Ba2H3I (11-20) in P-3m1, t_film = 6.7 Å
functional: WC
ionization potential: 3.81 eV

gamma-copper monoiodide (110) in F-43m, t_film = 10.5 Å
functional: DFT (PBEsol)
ionization potential: 4.63 eV
experiment: CuI (F-43m): ionisation energy 6 eV (photoemission threshold)

MgPbS2 (100) in C2/m, t_film = 22.5 Å
functional: HSE06 hybrid DFT
ionization potential: 4.73 eV

γ-manganese(IV) oxide (001) in C2/m, t_film = 10.5 Å
functional: HSE06 hybrid DFT
remark: not the ground state
ionization potential: 8.48 eV

Hg2ZnTe3 in Cc, (010) surface, 6.8 Å film
functional: HSE06 hybrid DFT
ionization potential: 5.42 eV

Cd2HgTe3 (010) in Cc, t_film = 6.9 Å
functional: optB88-vdW
ionization potential: 5.31 eV

SrHOI (11-20) in P63mc, t_film = 10.5 Å
functional: HSE06 hybrid DFT
ionization potential: 6.41 eV

PbSnSTe in P21/m, (010) surface, 6.5 Å film
functional: HSE06 hybrid DFT
ionization potential: 4.70 eV

NaFeO6I (11-20) in P312, t_film = 5.0 Å
functional: HISS
ionization potential: 8.75 eV

Ga4GeSb2Te (100) in I-42m, t_film = 12.1 Å
functional: HSE06 hybrid DFT
ionization potential: 4.55 eV

CsCuS (100) in Cmcm, t_film = 5.3 Å
functional: r2SCAN meta-GGA
ionization potential: 1.95 eV

NaAcTe2 in R-3m, (11-20) surface, 9.4 Å film
functional: HSE06 hybrid DFT
ionization potential: 4.96 eV

Ag2SiTe3 (010) in Cc, t_film = 19.9 Å
functional: MS0
ionization potential: 5.05 eV

B2PAs (110) in I-42d, t_film = 8.2 Å
functional: DFT (PBEsol)
ionization potential: 5.47 eV

Ag2HgGeS3Se (010) in Cm, t_film = 4.0 Å
functional: HISS+SOC
ionization potential: 6.88 eV

ordered Hg0.25Zn0.75S (11-20) in P3m1, t_film = 3.9 Å
functional: HSE06 hybrid DFT
ionization potential: 6.68 eV

InAlS3 in Cmc21, sheet, 2 layers
functional: r2SCAN+D3(BJ)
ionization potential: 7.16 eV

CsNaPo (100) in P4/nmm, t_film = 13.4 Å
functional: rSCAN
ionization potential: 3.89 eV

HgGaTeI, ultrathin sheet
functional: SCAN+rVV10
remark: doubtful
ionization potential: 5.67 eV

In4NP3, (11-20) surface slab, around 10 angstroms thick, outermost phosphorus swapped out for antimony
functional: DFT (PBEsol)
ionization potential: 4.85 eV

Mg2Zn3S4Te (11-20) in R3m, t_film = 5.9 Å
functional: HSE06 hybrid DFT
ionization potential: 6.25 eV

CsCdAs, (100) surface slab, roughly 9 angstroms thick, using the ordered phase's crystallographic axes
functional: r2SCAN meta-GGA
ionization potential: 2.93 eV

RhBr3 in C2/m, sheet, 4 layers
functional: DFT-LDA
ionization potential: 6.02 eV

CdIn2GeAs4 (100) in I-42m, t_film = 9.0 Å
functional: HSE06 hybrid DFT
ionization potential: 5.16 eV